r²SCAN gives orthorhombic LuMn₆Al₆ (#44) a net magnetic moment of 0.00 μB per atom. r²SCAN predicts that the (010) surface of monoclinic La₂W₃O₁₂ (#15) has a semilocal ionisation energy of 7.79 eV and a semilocal electron affinity of 3.51 eV. r²SCAN predicts that Mn6FeSnN2 (P4/mmm) has a volume of 12.9 Å³ per atom. r²SCAN gives a dilute Hf dopant in hexagonal Co₃Pd (#194) a heat of solution of Hf of -0.54 eV, a heat of solution of Hf at saturation of 3.24 eV and a change of volume by one atom of Hf of 10.0 Å³. r²SCAN gives the (0001) surface of rhombohedral TlNdSe₂ (#166) (remark: 4f levels left out) an ionization potential of 4.35 eV. RPBE gives cubic Zr₃V₃C (#227) (compare: mixture) a volume in RPBE of 16.67 Å³ per atom, a formation energy in RPBE of -0.202 eV per atom and a largest moment on an atom in RPBE of 0.00 μB. r²SCAN+U gives orthorhombic In₁₁VW₁₂O₄₈ (#65) (remark: the magnetic order is undecided) a largest atomic moment of 1.58 μB, a magnetisation of 0.19 T and a lead of parallel spins over the best other order of 0.0 meV per magnetic atom. r²SCAN predicts that the (0001) surface of hexagonal HfRe₂ (#194) (remark: on (0001), O next to Hf, H to Hf and Re) has a barrier to splitting adsorbed H2O in r2SCAN of 0.28 eV, an energy of H2O's fragments side by side in r2SCAN of -2.55 eV and a transition-state energy for splitting H2O in r2SCAN of -0.987 eV. r²SCANh gives rhombohedral Sr₇Bi₁₂MgO₃₈ (#146) a formation energy of -1.50 eV per atom. band alignment in G0W0 (on r²SCAN's bands) gives the (010) surface of orthorhombic TaSbO₄ (#60) (remark: the crystal distorts in a learned potential) an ionisation energy by G0W0 of 7.08 eV and an electron affinity by G0W0 at the most stable face of 3.13 eV. r²SCAN+U gives the (101) surface of SrV10O15 (Cmce) (remark: with the H2O split) an adsorption energy of H2O on a metal or metalloid ion of -2.29 eV and an adsorption energy of H2O on a metal or metalloid ion less that of NH3 of -0.77 eV. r²SCAN+rVV10 predicts that rhombohedral Au₃Sn₄ (#166) has a net magnetic moment of 0.00 μB per atom.